Calculated properties

perovskite modification of KNbO3, (111)-oriented film, 0% biaxial strain, Cm, a_pc ≤ b_pc ≤ c_pc by PBEsol (remark: not checked against measurements; functionals give different space groups; the cell is polar, so this may be a frozen ferroelectric's response) => P_ion (formal charges) 24.9 μC/cm2
perovskite-phase BaTiO3 with 1 bismuth and 1 sodium co-substituted for barium in every 8 formula units, most stable configuration found, fully relaxed, monoclinic Cm, pseudocubic a ≤ b ≤ c by r2SCAN+rVV10 (remark: not checked against measurements; functionals give different space groups; the cell is polar, so this may be a frozen ferroelectric's response; includes local shifts around the defects) => P_ion (formal charges) 36.0 μC/cm2